{"compound": "As replacing Si at the (114)[1-10] STGB in C11b WSi2", "system": "replacing silicon 0.7 Å from the grain-boundary plane, one solute atom for every 0.82 nm²", "method": "DFT-r2SCAN", "remark": "not checked against measurements", "solute segregation energy, referenced to a substitutional site in bulk WSi2 (negative values favour segregation) [eV]": -0.19}
{"compound": "Cl substituting for Si at the tetragonal WSi2(110)/Ti-terminated TiN(111) coincidence interface", "system": "interfacial solute density of one atom per 0.71 nm², 4:9 surface cells in coincidence at 0.2°, TiN side strained by 1.2% and 0.4%", "method": "DFT-PBEsol", "remark": "not checked against measurements; an idealized interface, with no sites tried inside the TiN", "solute binding energy at the most stable site relative to a substitutional site in bulk WSi2, negative if bound [eV]": -1.61}
{"compound": "C substituting for Si at the coincidence interface of tetragonal WSi2(110) with Si-terminated 3C-SiC(111)", "system": "most open Si site, solute density 1/0.71 nm⁻², coincidence cell 4:9, twist 0.2°, ε(SiC) = -1.7%, -2.5%", "method": "DFT-r2SCAN", "remark": "not checked against measurements; an idealized interface, with no sites tried inside the SiC; a lower, rearranged form isn't counted", "solute segregation energy, referenced to a substitutional site in bulk WSi2 (negative values favour segregation) [eV]": -1.70}
{"compound": "Si-site As at the commensurate WSi2(110)/TaN(0001) heterointerface, with tetragonal WSi2 and Ta-terminated TaN of WC type", "system": "most open Si site, solute density 1/0.71 nm⁻², coincidence cell 4:9, twist 0.2°, ε(TaN) = 3.1%, 2.3%", "method": "DFT-r2SCAN", "remark": "not checked against measurements; an idealized interface, with no sites tried inside the TaN", "solute segregation energy, referenced to a substitutional site in bulk WSi2 (negative values favour segregation) [eV]": -0.19}